| crystal | space group | system | functional | remark | result |
|---|---|---|---|---|---|
| reaction Pt(MeCp)(CH3)3* → Pt(MeCp)(CH3)2* + CH3* on Pt(111) | - | - | harmonic transition-state theory on RPBE//rev-vdW-DF2 | an adsorbate's ring lies on the surface, and has nearly left its metal; only an estimate, as no saddle converged | log10 of the reverse rate coefficient in s⁻¹ per surface site at 300 °C, for unit coverages of the reacting species -1.8 |
| interstitial H near the interface of orthorhombic HfO2(100) on amorphous SiO2 | - | 0.7 Å into the amorphous SiO2 from interface 1, bonded to 1 O at charge +1, bonded to 1 Si at charge -1 | TASK | one site in one model; the same calculation in HSE06 missed its lab check | ε(+1/-1) − E$_{VBM}$ (orthorhombic HfO$_2$) 3.45 eV |
| V$_2$N | P$\bar{3}$1m, no. 162 | K diffusion via vacancies, on the V sublattice, in a pair with one V vacancy | RPBE on r²SCAN geometries | not checked against measurements | solute–vacancy binding energy (positive = attractive) 2.66 eV |
| monoclinic HfO$_2$ | - | nearest-neighbor V$_\text{Hf}$–W$_\text{Hf}$ pair, total magnetic moment 1 μB for q = +1 and 0 μB for q = 0, metastable configuration at q = 0 | HSE06 | one charge is never the lowest (negative U); such values missed their lab check | relaxation energy in charge state +1, from the equilibrium geometry of charge state 0 1.48 eV; Huang–Rhys S of the final charge state +1 after a vertical transition at the geometry of charge state 0 44; effective vibrational quantum ħΩ at charge +1 along the generalized coordinate Q between charge states +1 and 0 29 meV; relaxation energy in charge state 0, from the equilibrium geometry of charge state +1 1.60 eV; Huang–Rhys S of the final charge state 0 after a vertical transition at the geometry of charge state +1 47; effective vibrational quantum ħΩ at charge 0 along the generalized coordinate Q between charge states +1 and 0 30 meV |
| zircon (ZrSiO$_4$) | - | nearest-neighbor N$_\text{O}$–N$_\text{O}$ pair, charge 0, atom: N with 1 N at 1.52 Å, 1 Si at 1.74 Å and 2 Zr at 2.24 to 2.27 Å, part of the defect | r²SCAN ΔSCF | such values missed their lab check | N 1s core-level binding energy shift relative to substitutional N on the O site in charge state -1 2.79 eV; initial-state component of the N 1s XPS chemical shift, referenced to nitrogen substituting for oxygen in the -1 charge state 2.65 eV; final-state contribution to the N 1s core-level shift relative to N on the O site in charge state -1 0.14 eV |
| gas-phase dissociative electron attachment e⁻ + SbMe2(OiPr) → SbMe2 + OiPr⁻ | - | - | CCSD(T)//ωB97X-D3(BJ) | not checked against measurements | thermochemical onset at 0 K 1.32 eV |
| PF adsorbed on Co/Si-terminated CoSi2(110) | - | - | rev-vdW-DF2 | - | q$_{Bader}$(ads) -0.50 e; work function change upon adsorption at one adsorbate per 1.21 nm² 0.15 eV; highest unscaled harmonic adsorbate frequency ω$_{max}$ 735 cm-1 |
| short-circuited Ir(111)/Hf$_{0.5}$Zr$_{0.5}$O$_2$(111)/Ir(111) capacitor with the film in the ferroelectric Pca2_1 phase | - | 6 cation planes thick, ordered alloy, fcc Ir strained to fit the film, abrupt single-domain model, polarization counted from cubic fluorite, polarized from bottom to top, with one O vacancy just under cation plane 2 from the bottom (by its place in the cubic fluorite), on a site that is fourfold in the bulk, one per 45 Å², neutral cell | r²SCAN+rVV10 | not checked against measurements | Bader electron transfer from the defect to the bottom electrode atoms 1.01; Bader electron transfer from the defect to the top electrode atoms -0.08 |
| a-Ga-Zn-O (cation ratio Ga:Zn = 5:1) | - | O atom (bonded to 2 Ga and 1 Zn at 1.83 to 2.04 Å), sample 6, generated by quenching, no defect introduced | r2SCAN | such values missed their lab check; a learned potential made the glass | ¹⁷O QCC (C_Q) 5.77 MHz; electric field gradient asymmetry parameter 0.61 |
| atomic H adsorbed on Al/Sc-terminated Al3Sc(111) precovered with 2.5 acac per nm² | - | 2.03 nm² cell, acac: acetylacetonate | RPBE//rev-vdW-DF2 | the same calculation in rev-vdW-DF2 missed its lab check on clean surfaces; the clean surface's cell may differ in width | shift in adsorption energy vs. the clean surface (positive if weaker) 0.14 eV |
| rhombohedrally stacked bilayer WSi$_2$N$_4$ (AbBcBbA–BcCaCcB) | - | +2% in-plane biaxial strain, sites labeled bottom to top, uppercase for anions and lowercase for cations | rev-vdW-DF2 | not checked against measurements | VBM relative to the vacuum level above -4.989 eV; E$_{CBM}$ w.r.t. the vacuum above the top surface -3.577 eV |
| clean (110) facet of RuAl | - | ordered monolayer of the amine C10H6F17N (R-NH2 → RNH2*, R = 1H,1H,2H,2H-perfluorodecyl), molecules packed at 3.19 per nm², 2 to a cell | optB88-vdW on rev-vdW-DF2 geometries | this kind of calculation missed its lab check; r2SCAN+rVV10's magnetism here may be an artefact; such changes were mostly too negative; noisy by about 0.05 eV | WF shift vs. uncoated substrate -1.07 eV |
| polar orthorhombic (Pca21) ZrO2 with Ca on 3.12% of the cation sites and W on 3.12% of the cation sites | - | stress-free, one quasi-random Zr30CaWO64 cell, lowest unconstrained path found for polarization reversal in 32 formula units | LDA | not checked against measurements | ferroelectric switching barrier 20.1 meV per formula unit |
| an O vacancy in amorphous In-Sn-Zn oxide (In:Sn:Zn = 3:1:2) | - | mean over sites, Fermi level at the conduction band minimum, against ½O2 | HSE06 | a learned potential made the glass; not checked against measurements | formation energy of the defect in the +2 charge state 2.15 eV |
| F-43m InSb containing 2.3×10²⁰ cm⁻³ of Cd_In defects (1.56% of In sites) | - | regular array of uncharged dopant atoms, r2SCAN+rVV10-optimized cell of the undoped host, spin-orbit effects omitted | LAK on r²SCAN geometries | not checked against measurements | Fermi level position below the valence band maximum of the undoped host at the same hole concentration with a jellium background 0.126 eV |
| rutile GeO$_2$ | - | nearest-neighbor V$_\text{Ge}$–Sb$_\text{Ge}$ pair, ground-state configuration in each charge state | HSE06 | not checked against measurements | ΔV$_{rel}$ (q = -2, E$_F$ = E$_V$) 12.5 Å^3; relaxation volume in charge state -2 with the Fermi level at the conduction band minimum -4.4 Å^3 |
| alpha-SnO | P4/nmm | vacancy of O, net spin 1 μB at charge +1 and 0 μB at charge 0 | DD-r²SCAN | one charge is never the lowest (negative U); such barriers missed their lab check, and real ones can be far lower | Marcus barrier height for electron trapping at the defect with charge +1 0.03 eV; classical hole capture barrier at charge 0 from the configuration coordinate diagram 0.01 eV; Marcus barrier for hole capture in charge state 0 0.01 eV |
| monoclinic As$_2$Se$_3$ | - | Ti$_\text{i}$, chemical potentials referenced to the elemental phases | HSE06 | a lower state may be missing; a hybrid suits this metal reservoir poorly; not checked against measurements | most stable charge state with the Fermi level at midgap 2 e |
| amorphous Ga-Zn oxide (Ga:Zn = 2:1) | - | O atom (neighbours Ga at 1.84 Å (which has 5 O), Ga at 1.86 Å (4 O), Ga at 1.96 Å (3 O); 2.85 Å from the defect) at an O vacancy (charge 0; the missing O was bonded to 3 Ga; nearest metals Ga at 1.5 Å, Ga at 1.9 Å, Ga at 2.2 Å, Ga at 3.1 Å and Zn at 3.4 Å) | HSE06 on r²SCAN geometries | such values missed their lab check; a learned potential made the glass; includes a lasting rearrangement of the glass | ¹⁷O QCC (C_Q) 6.28 MHz; electric field gradient asymmetry parameter 0.16 |
| diamond (110) face with all other surface sites capped by H atoms | - | reaction NH3(g) → NH2* + H* (dissociative adsorption) at two bonded surface atoms (bare C and bare C), periodic surface cell, 1.07 nm² | r²SCAN+rVV10 | - | zero-point correction to E$_a$ from the adsorbed state 0.07 eV; zero-point vibrational contribution to the energy of the activated complex, relative to the separated reactants 0.11 eV; ΔE$_{ZPE}$ of adsorption, prior to reaction 0.03 eV; ZPE(product) − ZPE(separated reactants) 0.22 eV |
| Ge(111):H (one H atop each top-layer Ge atom) at an added H coverage of 9.6 per nm² | - | removal of one surface atom as GeH4(g), 1.25 nm^2 surface supercell | HSE06//r²SCAN+rVV10 | not checked against measurements; a rebuilt layer, which a real surface needn't reach; an upper bound | lowest removal energy found among the sites, with any ligands supplied by the surface 1.16 eV |
| [Y(C$_5$H$_7$O$_2$)(OH)(H$_2$O)$_5$]⁺ cation in water | - | square antiprismatic, singlet, ligand bound by 2 carbonyl O; ligand, in any protonation state: acetylacetonate | ωB97M-V/SMD//B3LYP-D4 with 12 explicit outer waters | - | total intrinsic atomic orbital (IAO) charge on the outer waters 0.11 e |
| Ru$_2$Al$_3$ | I4/mmm, no. 139 | Br$_\text{i}$ diffusion, fast-diffusion direction, parallel to the (001) plane | r²SCAN+rVV10 + harmonic transition-state theory on rescaled r²SCAN geometries and vibrations | not checked against measurements; the small cell strains the interstitial, raising its energy; the small cell strains the saddle, raising its energy; most of the impurity would be trapped at vacancies, so a measured diffusivity would be lower; reaching this path from the most stable site may cost more | common logarithm of the diffusion constant in m² s⁻¹ at 100 °C -35.6; common logarithm of the diffusion constant in m² s⁻¹ at 400 °C -22.4; common logarithm of the diffusion constant in m² s⁻¹ at 800 °C -16.4; Arrhenius activation energy E$_a$ of diffusion at 400 °C 2.18 eV; log10 D$_0$ (D$_0$ in m²/s, T = 400 °C) -6.1 |
| single Bi atom adsorbed on Au(111) | - | - | r²SCAN+rVV10 | this method missed its lab check on metal adatoms | energy of adsorption from the free atom (negative for stable adsorption) -3.014 eV |
| entrance-channel complex of the gas-phase Pt(CH$_3$)(OH)(CO)$_2$ + H$_2$O → Pt(OH)$_2$(CO)$_2$ + CH$_4$ protolysis | - | spin singlet | PW6B95-D3(BJ)//ωB97X-D3(BJ) | not checked against measurements | ΔH(298 K) relative to separated reactants -29.7 kJ mol⁻¹ |
| hydroxylated α-Al2O3(1-102), with 4.1 terminal OH and 4.1 bridging OH per nm² | - | recoil ejection of Al(OH) from the surface, kick along the outward normal to the group Al(OH) as a whole, which has 5 Al-O bonds to the surface and whose Al lies 2.26 Å below the highest atom, 1.22 nm² cell at 0 K, one trajectory after a recoil of 20.88 eV | r²SCAN molecular dynamics | - | out-of-plane translational kinetic energy of the Al(OH) group at time 53.32 fs 4.25 eV; out-of-plane translational kinetic energy of the Al(OH) group at time 65.32 fs 3.34 eV; out-of-plane translational kinetic energy of the Al(OH) group at time 80.32 fs 2.63 eV; out-of-plane translational kinetic energy of the Al(OH) group at time 95.32 fs 2.35 eV |
| wurtzite AlN | P63mc | Mg on Al's site next to Ti on Al's site, charge -1, spin 1/2, about Cs symmetry, nucleus: Al with 4 N at 1.85 to 1.90 Å, 3.18 Å from the atom with the most spin, mean of 2 alike | PBEsol on HSE06 geometries | - | e²qQ/h of ²⁷Al 2.16 MHz; net unpaired spin inside the atomic Voronoi polyhedron 0.007 electrons |
| hydroxylated bixbyite In$_2$O$_3$(111) (3.4 bridging OH nm⁻²) | - | etch step *In + *OH + HF(g) → *In-F + H2O(g) (HF turning OH into H2O), supercell cross-section 1.78 nm² | r²SCAN+rVV10 | - | outward dipole difference per cell, μ$_{final}$ − μ$_{initial}$, between the surfaces after and before the step, with any gaseous product desorbed -0.24 e Å |
| gas-phase ligand exchange between TiH$_3$F and BH$_3$ to form TiH$_4$ and BH$_2$F | - | - | ωB97M-V//ωB97X-D3(BJ) | not checked against measurements | heat of reaction ΔH at 298 K 93.4 kJ mol⁻¹; Gibbs free energy of the products relative to the reactants at 100 °C and 1 bar 93.1 kJ mol⁻¹; Gibbs free energy of the products relative to the reactants at 200 °C and 1 bar 93.1 kJ mol⁻¹; Gibbs free energy of the products relative to the reactants at 300 °C and 1 bar 93.1 kJ mol⁻¹; Gibbs free energy of the products relative to the reactants at 400 °C and 1 bar 93.1 kJ mol⁻¹ |
| single Ge atom adsorbed on Re(0001) | - | - | r²SCAN+rVV10 | not checked against measurements | energy of adsorption from the free atom (negative for stable adsorption) -4.898 eV |
| OH-terminated α-quartz SiO$_2$(0001) with 9.7 OH nm⁻² as geminal silanols | - | Cl atom (in Cl5Si2; bonded to Si; one of 5 alike) of the adsorbed product of the step O-H* + Si2Cl6 → O-Si(SiCl3)Cl2* + HCl (SiCl3 = trichlorosilyl), θ = 0.70 nm⁻² | r²SCAN+rVV10 | the product may have lower forms | d(Cl–Si) 2.03 Å; z − z(top heavy atom of the adsorbate-free surface) 5.0 Å |
| BiSbTe$_3$ | P2/m, no. 10 | Re$_\text{Bi}$, atomically ordered alloy, growth limit most favourable to defect formation, rhenium and bismuth chemical potentials of -0.07 and -0.34 eV, respectively, measured from the elements | r²SCAN+rVV10 with HSE06 band edges | an unsure finite-size correction; the defect may not keep this charge in a larger cell; not checked against measurements | E$_{form}$ at the VBM (q = +3) 1.95 eV; E$_{form}$ at the VBM (q = +2) 1.81 eV |